Calculated properties

Formula & Space group & Method & Result \\
\hline
Nb5Pt3B & #193 & DFT-r2SCAN & magnetic moment 0.00 μB per atom \\
TlInP2S6 & #163 & r²SCAN+rVV10 & volume 24.1 Å³ per atom \\
Ra2CdWO6 & #164 & r²SCANh & magnetic moment 0.00 μB per atom \\
TlAlBr4 & #52 & r²SCAN+rVV10 & share of Tl s in the valence edge 21 % \\
Cs2TlSrBr5 & #26 & DFT-r2SCAN & density 4.25 g/cm³; energy above competing phases 32 meV/atom; cohesive energy 3.23 eV/atom \\
CdCl2 & #166 & HSE06+D3 & magnetic moment 0.00 μB per atom \\
BeV2O4 & #88 & r²SCAN+U & magnetic moment 0.00 μB per atom \\
RbMgVO4 & #173 & DFT-r2SCAN & volume 17.5 Å³ per atom \\